First-principles data

formula, space group, case, functional, remark, result
tetragonal FeAl2O4, I41/amd, at 300 K, r2SCAN+U, -, median mean free path Λ of thermal energy carriers 55 nm; median heat-carrier speed 4.2 km s⁻¹; median phonon lifetime (heat-carrying modes) 11 ps
orthorhombic BaSn2S5, Pccn, -, r2SCAN+rVV10, without LO-TO splitting, ω_max(Γ) 355 cm-1